Computed values

VRh2Pt intermetallic (space group Ama2, #40), neutral antisite Rh on the vanadium sublattice (Rh_V), 32-atom cell, from the pure elements
functional: DFT-r2SCAN
formation enthalpy: 2.2 eV

B6N3P2As (space group P3m1, #156), neutral N vacancy (V_N) (site 2 of 3), 48-atom cell, from the pure elements
functional: DFT-HSE06
remark: doubtful: it includes the strain energy of another functional's geometry
formation enthalpy: 2.9 eV

In3GaAl2P6 (space group Pm), neutral P vacancy (site 5 of 6), 24-atom cell, from the pure elements
functional: TM
remark: doubtful: it includes the strain energy of another functional's geometry
formation enthalpy: 3.1 eV

YPdAs2 (yttrium palladium arsenide) (space group C2/m, #12), neutral H interstitial (H_i), 32-atom cell, from the pure elements
functional: TM
remark: doubtful: it includes the strain energy of another functional's geometry
formation enthalpy: 0.4 eV

La2Y3ScTe6 (lanthanum yttrium scandium telluride) (space group P-1, #2), neutral La vacancy (V_La), 36-atom cell, from the pure elements
functional: DFT-r2SCAN
formation enthalpy: 1.0 eV

Hg2SiTe4 (space group I-42m, #121), neutral antisite Hg on the Si sublattice (Hg_Si), 35-atom cell, from the pure elements
functional: DFT-PBEsol
formation enthalpy: 1.0 eV

SrLaCu2As2 (strontium lanthanum copper arsenide) (space group P-3m1, #164), neutral Xe interstitial (Xe_i), 24-atom cell, from the pure elements
functional: DFT-HSE06
remark: doubtful: it includes the strain energy of another functional's geometry
formation enthalpy: 6.9 eV

Si4Ge3Sn (space group Cmm2, #35), neutral Si vacancy (V_Si) (next to 2 Ge and 2 Si), 32-atom cell, from the pure elements
functional: BEEF-vdW
remark: doubtful: it includes the strain energy of another functional's geometry
formation enthalpy: 2.1 eV

CuMnSeTe (space group Cm, #8), neutral antisite Mn on the Cu sublattice (Mn_Cu), 32-atom cell, from the pure elements
functional: DFT-PBEsol
formation enthalpy: 0.1 eV

Ca2TaPt3Ge4 (calcium tantalum platinum germanide) (space group P-4m2, #115), neutral Pt vacancy (V_Pt) (8-fold site), 30-atom cell, from the pure elements
functional: DFT-HSE06
remark: doubtful: it includes the strain energy of another functional's geometry
formation enthalpy: 3.2 eV

ZrCu6Ga6 intermetallic (space group C2/m, #12), neutral antisite Ga on the Cu sublattice (Ga_Cu) (site 1 of 2), 26-atom cell, from the pure elements
functional: DFT-PBEsol
formation enthalpy: 0.6 eV

Sn2Sb2Te5 (space group P-3m1, #164), neutral H interstitial (H_i), 36-atom cell, from the pure elements
functional: DFT (LDA)
remark: doubtful: it includes the strain energy of another functional's geometry
formation enthalpy: 0.7 eV

Cs3PS3 (space group R3m), neutral S vacancy, 28-atom cell, from the pure elements
functional: DFT-r2SCAN
formation enthalpy: 2.5 eV

AgInSeO5 (space group C2/c, #15), neutral In vacancy (V_In), 32-atom cell, from the pure elements
functional: MS2
remark: doubtful: it includes the strain energy of another functional's geometry
formation enthalpy: 5.8 eV

ZrTiIr2Co2Zn2 (space group P-4m2), neutral Ir vacancy, 32-atom cell, from the pure elements
functional: vdW-DF2
remark: doubtful: it includes the strain energy of another functional's geometry
formation enthalpy: 0.8 eV

VNbCSn (space group P-3m1, #164), neutral C vacancy (Vac_C) (next to 6 V), 32-atom cell, from the pure elements
functional: DFT-PBEsol
remark: doubtful
formation enthalpy: 2.3 eV

ZnTiN2 (space group I-42d), neutral Ti vacancy, 40-atom cell, from the pure elements
functional: DFT-r2SCAN
formation enthalpy: 11.5 eV

Sr4RuFe3O12 (strontium ruthenium iron oxide) (space group P4/mmm, #123), neutral Fe vacancy (V_Fe) (site 1 of 3), 40-atom cell, from the pure elements
functional: DFT-HSE06
remark: doubtful: it includes the strain energy of another functional's geometry
formation enthalpy: 7.3 eV

Sr3Ca2Sb3 (strontium calcium antimonide) (space group P63/mcm, #193), neutral Sb vacancy (V_Sb), 32-atom cell, from the pure elements
functional: r²SCAN-L
remark: doubtful: it includes the strain energy of another functional's geometry
formation enthalpy: 3.4 eV

Ti3WMo2B4 (titanium tungsten molybdenum boride) (space group Amm2, #38), neutral antisite Mo on the Ti sublattice (Mo_Ti) (10-fold site), 30-atom cell, from the pure elements
functional: DFT-r2SCAN
formation enthalpy: 0.1 eV

Sr5Si2As (space group I4/mcm, #140), neutral Sr vacancy (V_Sr) (8-fold site), 32-atom cell, from the pure elements
functional: PET-MAD-S 1.6 (machine-learned potential)
formation enthalpy: 1.1 eV

ZnGa8Al2 (space group P4/mmm), neutral Ga vacancy (site 2 of 3), 33-atom cell, from the pure elements
functional: r²SCAN+SOC
remark: doubtful: it includes the strain energy of another functional's geometry
formation enthalpy: 0.0 eV

Nb14MoIn (space group P4/mmm), neutral Nb vacancy (site 1 of 5), 32-atom cell, from the pure elements
functional: DFT-HSE06
remark: doubtful: it includes the strain energy of another functional's geometry
formation enthalpy: 2.7 eV

WPt5 intermetallic (space group R32, #155), neutral Pt vacancy (V_Pt) (next to 10 Pt and 2 W), 24-atom cell, W-rich
functional: DFT-PBEsol
formation enthalpy: 1.1 eV

Pd4GaAl3 (space group R3), neutral N interstitial, 32-atom cell, from the pure elements
functional: DFT-PBEsol
remark: doubtful
formation enthalpy: 2.0 eV

Na2CaSnBr6 (sodium calcium tin bromide) (space group R3, #146), neutral Na vacancy (V_Na) (site 1 of 2), 30-atom cell, from the pure elements
functional: MACE-MPA-0 (machine-learned potential)
formation enthalpy: 2.8 eV

Pb2SeTe (space group C2/m, #12), neutral Se vacancy (V_Se) (site 2 of 2), 36-atom cell, from the pure elements
functional: DFT-HSE06
remark: doubtful: it includes the strain energy of another functional's geometry
formation enthalpy: 2.6 eV

Fe3PtPd2 intermetallic (space group Pmmm, #47), neutral antisite Fe on the Pt sublattice (Fe_Pt), 36-atom cell, from the pure elements
functional: DFT-PBEsol
formation enthalpy: 0.9 eV

CeRu2P2 (cerium ruthenium phosphide) (space group I4/mmm, #139), neutral Ce vacancy (V_Ce), 25-atom cell, from the pure elements
functional: DFT-PBEsol
formation enthalpy: 3.8 eV

RbInBiH (rubidium indium bismuth hydride) (space group R3m, #160), neutral Bi vacancy (V_Bi), 32-atom cell, from the pure elements
functional: DFT-r2SCAN
formation enthalpy: 2.0 eV

Pt7Ag5 (space group Pmm2), neutral Pt-on-Ag antisite (next to 5 Ag and 7 Pt), 36-atom cell, Pt-rich
functional: DFT-PBEsol
formation enthalpy: 0.2 eV

Sr5Ag2In (space group Fmmm), neutral In-on-Ag antisite (site 2 of 2), 32-atom cell, from the pure elements
functional: DFT-PBEsol
remark: doubtful: a label or description may not fit the structure that was computed
formation enthalpy: -0.1 eV